First-principles data

ZrSiO4 in I41/amd, Al on Si's site next to interstitial H, charge -1, spin 1/2, about C1 symmetry, nucleus: O with 1 Si at 1.61 Å and 2 Zr at 2.21 to 2.22 Å, 2.22 Å from the atom with the most spin by HSE06 (remark: this charge is never the stable one) → smallest-magnitude principal value of the ¹⁷O hyperfine tensor 3.24 MHz, principal component of A(¹⁷O) with the second-largest magnitude 7.45 MHz, largest-magnitude principal value of the ¹⁷O hyperfine tensor 7.94 MHz, core contribution to the ¹⁷O Fermi contact term 0.34 MHz
bilayer of GaSe-type GaInS2 (S-In-Ga-S from the bottom) on GaSe sliding from AbbA BccB to AbbA CaaC stacking, sites lettered from the bottom, anions in capitals, strained to a common lattice by r2SCAN+rVV10 (remark: not checked against measurements; the shear stress is rough) → peak interlayer shear stress (out of AbbA CaaC stacking) 291 MPa
argutite (GeO₂), Ag-for-Ge substitution (AgGe), charge -1, spin 1, about D2h symmetry, nucleus: Ge with 6 O at 1.84 to 1.92 Å, 3.44 Å from the atom with the most spin, mean of 4 alike by HSE06 → germanium-73 quadrupole coupling constant (QCC) 11.2 MHz, ηQ 0.76, ∫(ρ↑ − ρ↓) dV over the atom's Voronoi cell 0.001 electrons, d contribution to the site's PAW-sphere spin magnetisation 0.001 electrons
an O vacancy with 2 N in place of 2 O beside it near the interface of amorphous ZrO2 on amorphous Al2O3, 0.1 Å into the amorphous Al2O3 from interface 1 by r2SCAN (remark: one site in one model; involves a charge at which two N have bonded as N2 or its anion; a nearby site is lower; a lower state of another sort isn't counted; the defect moves or rebonds away from this site; includes a wider rearrangement of the stack; the same calculation in HSE06 missed its lab check) → ε(+2/0) − E_VBM, a-ZrO₂ 2.27 eV
am-In₂O₃, O atom (bonded to 3 In; 3.75 Å from the defect) at an O vacancy holding one H (charge +1; as H on metal; the missing O was bonded to 4 In; nearest metals In at 2.0 Å, In at 2.3 Å, In at 2.4 Å, In at 2.8 Å and In at 4.0 Å) by r2SCAN (remark: such values missed their lab check; a learned potential made the glass) → ¹⁷O quadrupole coupling constant (C_Q) 5.56 MHz, asymmetry parameter η of the electric field gradient tensor 0.60
m-ZrO₂, La-for-Zr substitution complexed with an Al-for-Zr substitution (LaZr–AlZr), charge -1, spin 1/2, about C1 symmetry, nucleus: Al with 6 O at 1.86 to 2.16 Å, part of the defect, 1.88 Å from the atom with the most spin by HSE06 (remark: this charge is never the stable one; the isotropic part lacks core polarization) → ²⁷Al isotropic hyperfine coupling constant -12.5 MHz, b(²⁷Al) = (A∥ − A_iso)/2 0.83 MHz
OH-terminated α-cristobalite SiO₂(101) with 4.9 single Si-OH groups per nm², band of the antisymmetric Mo-Cl stretch of Cl bonded to Mo (the lower in wavenumber of 2 such; one mode per cell) at the reacting site before the step O-MoCl4* + AlMe3 → O-MoMeCl3* + AlMe2Cl (earlier: MoCl5 binds at O-H and loses Cl as HCl), 1.6 nm² cell by PBEsol (remark: not checked against measurements; less sure, as it couples to atoms that were held) → surface-normal component of the infrared intensity per cell 3.8 km/mol
amorphous Ga-Zn oxide (Ga:Zn = 5:1), Ga atom (with a share of the trapped electrons; neighbours O at 1.90, 1.91, 2.13 and 2.14 Å; nearest metal Ga at 2.38 Å; 4.44 Å from the defect) at interstitial H (charge -1; as a hydroxyl; nearest metals Ga at 2.3 Å, Ga at 2.4 Å, Ga at 2.6 Å, Ga at 2.7 Å and Zn at 3.1 Å) by r2SCAN ΔSCF (remark: not checked against measurements; a learned potential made the glass; metals trap two of the electrons; without the cell's charged background, about 0.2 eV higher per unit of positive charge) → ΔEB(Ga 2p) with respect to the pristine-film Ga average -0.38 eV
amorphous oxide of Ga and Zn in the atomic ratio 1:1, O atom (bonded to 1 Ga and 2 Zn at 1.81 to 1.98 Å) (the lower in coupling of 2 such), defect-free, quenched sample 5 by LAK on r2SCAN geometries (remark: such values missed their lab check; a learned potential made the glass) → ¹⁷O quadrupole coupling constant (C_Q) 4.36 MHz
vapor-phase ligand metathesis of RuHCl₃ with AlH₃ giving RuH₂Cl₂ and AlH₂Cl by PBE0-D3(BJ)//ωB97X-D3(BJ) (remark: not checked against measurements; a ground state's spin is unsure) → heat of reaction ΔH at 298 K -161.3 kJ/mol
hydroxylated monoclinic HfO2(001), with 7.6 bridging OH per nm², N atom (in C12H29N3Ta; bonded to 2 C and Ta, and to Hf of the surface) of the adsorbed product of the step O-H* + Ta(NtBu)(NEt2)3 → O-Ta(NtBu)(NEt2)2* + HNEt2, coverage 0.95 per nm² by HSE06 ΔSCF on r2SCAN+rVV10 geometries (remark: not checked against measurements; the product may have lower forms) → N 1s CLS vs. N bonded to 2 C and Ta in the free Ta(NtBu)(NEt2)3 molecule -0.03 eV
amorphous Ga2O3, O atom (bonded to 3 Ga; 3.44 Å from the defect) at an O vacancy (charge 0; the missing O was bonded to 3 Ga; nearest metals Ga at 1.6 Å, Ga at 1.7 Å, Ga at 1.8 Å, Ga at 3.2 Å and Ga at 3.4 Å) by LAK on r2SCAN geometries (remark: such values missed their lab check; a learned potential made the glass) → ¹⁷O quadrupole coupling constant (C_Q) 4.40 MHz
gaseous YEt2(OH), name: diethyl(hydroxo)yttrium by binary-encounter-Bethe (BEB) theory on Hartree-Fock orbitals with an ωB97M-V threshold (remark: not checked against measurements) → total electron impact ionisation cross-section at 8 eV 0.0326 Å², total electron impact ionisation cross-section at 10 eV 0.733 Å², total electron impact ionisation cross-section at 12 eV 1.56 Å², total electron impact ionisation cross-section at 15 eV 3.33 Å², total electron impact ionisation cross-section at 20 eV 7.14 Å², total electron impact ionisation cross-section at 30 eV 12.5 Å²
reaction 5 Al(CH3CH(CH2)CH3)3(g) + TiI4(g) → TiAl(s) + 4 Al(CH3CH(CH2)CH3)2I(g) + 7 CH3C(CH2)CH3(g) + 7/2 H2(g) by optB88-vdW//rev-vdW-DF2 (remark: this method missed its lab check, putting depositions too far uphill) → reaction energy from total electronic energies 4.44 eV, Gibbs free energy of reaction at 200 °C and 1 bar partial pressure of each gas -2.73 eV, Gibbs free energy of reaction at 300 °C and 1 bar partial pressure of each gas -4.02 eV, Gibbs free energy of reaction at 400 °C and 1 bar partial pressure of each gas -5.31 eV
InAs (110) surface, otherwise clean, reaction CH3* → CH3(g) (desorption of a radical) at a surface In atom, a neighbouring As bears nothing, 1.57 nm² cell by RPBE//r2SCAN+rVV10 (remark: not checked against measurements) → desorption reaction energy 0.78 eV
amorphous InGaZnO₄ with 6.9 OH/nm², loss peak (mostly the O-H stretch of hydrogen-bonded OH bonded to Ga and In) in the infrared difference spectrum (after less before, reacting groups only, field normal to the surface, 20 cm-1 line width) of the step O-H* + O-WF5* → (O)2WF4* + HF (earlier: WF6 binds at O-H and loses F as HF), 1.2 nm² cell by r2SCAN+rVV10 (remark: not checked against measurements; one small patch, and a learned potential made the glass; the product may have lower forms) → IR intensity loss per cell (equivalent single line of the same peak height) 15 km/mol
InAs (F-43m) with Y on 3.12% of the In sites (5.6×10²⁰ cm⁻³), periodic array of neutral dopants, at the undoped r2SCAN+rVV10 lattice by r2SCAN (remark: not checked against measurements) → average relative change in lattice parameter for an unconstrained cell 0.202 %, (Δa/a)/N_dopant 3.63 Å3, theoretical strain-induced band-gap shift (dopant lattice strain only) -0.033 eV
a shorted capacitor of polar (Pca21) Hf0.5Zr0.5O2 (001) between W(110) electrodes, 8 cation planes thick, ordered alloy, bcc W strained to fit the film, abrupt single-domain model, polarization counted from cubic fluorite, with Ru in place of the metal of the electrode's first plane at its top interface, polarized away from the top interface by LDA on r2SCAN+rVV10 geometries (remark: not checked against measurements) → out-of-plane electric field in the film (negative when opposite to the polarization) 0.3 MV/cm
amorphous In-Ga-Zn-O (In:Ga:Zn = 1:1:4), Zn atom (bonded to 4 O at 1.97 to 2.09 Å), defect-free, quenched sample 6 by r2SCAN with semicore states (remark: such values missed their lab check; a learned potential made the glass) → electric quadrupole interaction constant C_Q(⁶⁷Zn) 15.8 MHz
reaction Al(dmap)(CH3)* → Al(CH3)* + dmap* on Al/Cu-terminated θ-CuAl2(101), dmap: 1-dimethylamino-2-propoxide by rev-vdW-DF2 → Al–N distance in the transition state, breaking bond 3.20 Å, rigid-slab imaginary frequency at the first-order saddle point, given as a positive number 92 cm^-1, net charge on the adsorbate at the saddle point (Bader partitioning) -0.17 e, ZPE correction to the forward barrier -0.06 eV
hydroxylated α-Al2O3(0001), with 15.3 bridging OH per nm², reaction O-H* + SiHMe(OEt)2 → O-SiHMe(OEt)* + EtOH (first ligand exchange), 1.37 nm² cell by HSE06-D3(BJ)//r2SCAN+rVV10 (remark: r2SCAN+rVV10 missed its lab check on barriers; a higher saddle may lie on the way) → E(TS) − E(adsorbed reactants) 1.07 eV, transition-state energy relative to the separated reactants 0.06 eV, backward activation energy from the adsorbed product complex 1.22 eV, largest energy rise from any state to any later state along the reaction coordinate, including product desorption 1.07 eV
amorphous oxide of In and Ga in the atomic ratio 1:1, O atom (bonded to 1 In and 2 Ga; 3.61 Å from the defect) at interstitial H (charge +1; as a hydroxyl; nearest metals Ga at 2.4 Å, Ga at 2.5 Å, Ga at 2.5 Å, Ga at 2.6 Å and In at 3.2 Å) by r2SCAN (remark: not checked against measurements; a learned potential made the glass; without the cell's charged background, about 0.2 eV higher per unit of positive charge; with the core hole its sign may differ) → initial-state O 1s binding energy relative to the average for oxygen in the defect-free film 0.34 eV, O 1s BE shift (initial state only, same atom, defective minus pristine) 0.19 eV
adsorbate-free anatase TiO₂(101), reaction TiCl4 → TiCl3* + Cl* (dissociative adsorption), 1.16 nm² cell by r2SCAN+rVV10 → equilibrium length of the product's newly created Ti-O bond 1.77 Å, equilibrium length of the product's newly created Cl-Ti bond 2.23 Å
Si-doped wurtzite Al₀.₇₅Sc₀.₂₅N with Si on 6.25% of cation sites and charge-compensating vacancies on 2.08% of cation sites, (0001) film at -1% biaxial strain, one quasi-random Al32Sc12Si3N48 cell, uniform polarization reversal through the layered hexagonal structure by r2SCAN+rVV10 → volume per cation at the transition state 19.96 Å3, c/a ratio at the transition state 1.433, theoretical electronic band gap (at the transition state) 2.29 eV